Computed values

rubidium tetrachlorozincate [I4/mmm, #139] | HSE06 | computed band gap: 4.80 eV
Ca4H6BrCl [C2/m, #12], (010) in-plane biaxial strain of +1.5%, no out-of-plane cell relaxation | GGA-PBEsol | static k value: 15.0
Ru4Hf3Si [Im-3m, #229] | GGA-PBEsol | K_0: 229 GPa
inverse perovskite La3InO, pressurized to 1.5 GPa | GGA-PBEsol | lowest ω_opt(Γ) (< 0 if imaginary): 91.53 cm^-1
CsScO2 [P63/mmc], on the lattice of CsLuO2 | TASK | computed E_g (direct): 4.234 eV
Ba2Tl2O5 [Ima2, #46], -2.4% equibiaxial strain in (001) | GGA-PBEsol | lowest ω_opt(Γ) (< 0 if imaginary): -106.0 cm^-1
BaMg2S3 [P-3m1, #164] | PET-OMat-S (machine-learned potential) | formation enthalpy: -1.51 eV atom⁻¹
Li2PbGeTeS2Se [Cm, #8] | MS2 (remark: doubtful: it includes the strain energy of another functional's geometry) | formation enthalpy: -0.75 eV atom⁻¹
Pb2In2O5 [P4/mmm, #123] | AM05 | cell volume per atom: 15.8 A^3/atom
TaW2Mo [Immm, #71], pressurized to 4 GPa | EAM (force field) | lowest ω_opt(Γ) (< 0 if imaginary): 120.2 cm^-1
Mo3WO12 [Cm] | r²SCAN | cell volume per atom: 14.1 A^3/atom
TiFeO3 [Amm2, #38] | GGA-PBEsol | formation enthalpy: -2.18 eV atom⁻¹; vs experiment: TiFeO3 (ilmenite, R-3): formation enthalpy -1233.3 kJ/mol (298 K)